tetragonal Gd3TiO in P-4m2, tetragonal | MACE-MPA-0 (machine-learned potential) | elastic Debye temperature: 250.6 K